Formula & Symmetry & Case & Theory & Mean outward shift of the defect site's first shell of neighbours [Å] & Largest shift of a host atom [Å] \\
\hline
ScTaFe₄ & No. 216 & neutral antisite iron on the scandium sublattice, 24-atom host supercell & r²SCAN & -0.038 & 0.102 \\
SrCaNI & No. 187 & neutral nitrogen monovacancy, 32-atom host supercell & r²SCAN & 0.181 & 0.196 \\
Ti₂NAs & No. 160 & neutral titanium monovacancy (site 1 of 2), 28-atom host supercell & r²SCAN & 0.105 & 0.120 \\
La₂Rh₄CuSn₃ & No. 115 & neutral lanthanum monovacancy, 30-atom host supercell & r²SCAN & -0.026 & 0.326 \\
HfNbCN & No. 156 & neutral carbon monovacancy (next to 6 Nb), 32-atom host supercell & r²SCAN & 0.034 & 0.107 \\
Sc2HfRu3 & P4/mmm & neutral Sc-on-Hf antisite, 24-atom cell & r²SCAN & 0.013 & 0.017 \\
In₇P₃As₄ & No. 160 & neutral phosphorus monovacancy (site 1 of 3), 42-atom host supercell & r²SCAN & -0.253 & 0.582 \\
MgCdZn4Te6 & P3m1 & neutral Te vacancy (site 1 of 6), 48-atom cell & r²SCAN & -0.367 & 0.669 \\